GAM gives a Ni-on-Au substitution (Ni_Au) (next to 1 Au, 4 Bi, 4 Cu and 1 Sn) in Au2 Bi1 Cu2 Sn1 in I4mm (1 in 10) a mean density of states in a window of roughly ±0.4 eV centred on E_F of 0.353 states/eV per atom. HSE06 predicts that the (001) surface plane of Ac1 Br2 I1 in Cmcm (9.5 Å film) has a nearest-neighbor distance averaged over all atoms of 3.211 Å, a distance between the top and bottom atomic planes of the slab of 8.385 Å and a shortest interatomic distance of 3.102 Å.